Crystal	Symmetry	System	Functional	Remark	Result
ordered Hf0.5Zr0.5O2	Pc	F-F pair (F(O)–F(O)), polar orthorhombic phase, Hf and Zr in alternate (001) planes, charge +1, spin 1/2, on the O site with 1 Hf and 2 Zr at a mean 2.11 Å and the O site with 2 Hf and 1 Zr at a mean 2.11 Å, about C1 symmetry, nucleus: F with 2 Zr at 2.18 to 2.30 Å, 1 Hf at 2.23 Å and 1 O at 2.47 Å, part of the defect, 2.18 Å from the atom with the most spin	hybrid DFT (HSE06)	this charge is never the stable one; in a test radical the isotropic part was over 25% off the all-electron value	isotropic part of the fluorine-19 hyperfine coupling -0.82 MHz; anisotropic hf coupling A_aniso of ¹⁹F (A∥ = A_iso + 2A_aniso) 13.8 MHz
4H-SiC	-	F-Ti pair (F(i)–Ti(Si)), 4H polytype, charge 0, spin 1/2, on the quasi-cubic site of Si, about Cs symmetry, nucleus: F with 1 C at 1.43 Å and 1 Ti at 1.87 Å, part of the defect, 1.87 Å from the atom with the most spin	hybrid DFT (HSE06)	this charge is never the stable one; rough, as it's sensitive to the k-mesh; in a test radical the isotropic part was over 25% off the all-electron value	isotropic part of the fluorine-19 hyperfine coupling 29.9 MHz; anisotropic hf coupling A_aniso of ¹⁹F (A∥ = A_iso + 2A_aniso) 8.34 MHz
monoclinic HfO2	P21/c	F-Ba pair (F(O)–Ba(Hf)), charge 0, spin 1/2, on the O site with 3 Hf at a mean 2.08 Å, about C1 symmetry, nucleus: F with 2 Hf at 2.06 to 2.19 Å and 1 Ba at 2.40 Å, part of the defect, 4.95 Å from the atom with the most spin	DD-PBE0 on HSE06 geometries	this charge is never the stable one	isotropic part of the fluorine-19 hyperfine coupling -0.02 MHz; anisotropic hf coupling A_aniso of ¹⁹F (A∥ = A_iso + 2A_aniso) 1.19 MHz; Voronoi spin population of the atom 0.000 electrons
bixbyite In2O3	-	Zn-F pair (Zn(In)–F(O)), charge +1, spin 1/2, on the In site with 6 O at a mean 2.19 Å, about C1 symmetry, nucleus: F with 3 In at 2.18 to 2.35 Å, part of the defect, 3.65 Å from the atom with the most spin	DD-PBE0 on HSE06 geometries	-	isotropic part of the fluorine-19 hyperfine coupling -5.87 MHz; anisotropic hf coupling A_aniso of ¹⁹F (A∥ = A_iso + 2A_aniso) -0.34 MHz; Voronoi spin population of the atom -0.002 electrons
ZnGaInO4	P2/m	F-Li pair (F(i)–Li(Zn)), Ga and Zn ordered in rows, charge +1, spin 3/2, about C1 symmetry, nucleus: F with 1 Li at 1.87 Å, 1 Ga at 1.92 Å and 1 Zn at 1.99 Å, part of the defect, 2.32 Å from the atom with the most spin	hybrid DFT (HSE06)	in a test radical the isotropic part was over 25% off the all-electron value	isotropic part of the fluorine-19 hyperfine coupling 32.4 MHz; anisotropic hf coupling A_aniso of ¹⁹F (A∥ = A_iso + 2A_aniso) -17.8 MHz
Si2N2O	Cmc21	Al on Si's site next to F on O's site, charge -1, spin 1/2, about C1 symmetry, nucleus: F with 1 Al at 1.84 Å and 1 Si at 1.93 Å, part of the defect, 1.93 Å from the atom with the most spin	r2SCAN on HSE06 geometries	this charge is never the stable one; in a test radical the isotropic part was over 25% off the all-electron value	isotropic part of the fluorine-19 hyperfine coupling 959 MHz; anisotropic hf coupling A_aniso of ¹⁹F (A∥ = A_iso + 2A_aniso) 245 MHz
wurtzite GaN	P63mc	F-Sn pair (F(i)–Sn(Ga)), charge +1, spin 1/2, about C1 symmetry, nucleus: F with 1 Ga at 1.90 Å, 1 N at 2.16 Å and 1 Sn at 2.23 Å, part of the defect, 2.16 Å from the atom with the most spin	r2SCAN on HSE06 geometries	in a test radical the isotropic part was over 25% off the all-electron value	isotropic part of the fluorine-19 hyperfine coupling 330 MHz; anisotropic hf coupling A_aniso of ¹⁹F (A∥ = A_iso + 2A_aniso) 121 MHz
MgO	Fm-3m	B on Mg's site next to F on O's site, charge -1, spin 1/2, about Cs symmetry, nucleus: F with 4 Mg at 1.88 to 2.18 Å, part of the defect, 2.55 Å from the atom with the most spin	PBEsol on HSE06 geometries	in a test radical the isotropic part was over 25% off the all-electron value	isotropic part of the fluorine-19 hyperfine coupling 61.3 MHz; anisotropic hf coupling A_aniso of ¹⁹F (A∥ = A_iso + 2A_aniso) 18.9 MHz
zircon-type HfSiO4	-	vacancy-F pair (Vac(Hf)–F(O)), charge 0, spin 1/2, about C1 symmetry, nucleus: F with 1 Si at 1.62 Å and 1 Hf at 2.46 Å, part of the defect, 3.14 Å from the atom with the most spin	r2SCAN on HSE06 geometries	this charge is never the stable one; in a test radical the isotropic part was over 25% off the all-electron value	isotropic part of the fluorine-19 hyperfine coupling -1.83 MHz; anisotropic hf coupling A_aniso of ¹⁹F (A∥ = A_iso + 2A_aniso) 2.71 MHz